Computed values

| Crystal | Space group | System | Functional | EA [eV] |
|---|---|---|---|---|
| CdCa<sub>2</sub>O<sub>3</sub> | Immm | (001) surface, thickness t = 10.0 Å | HISS | 1.34 |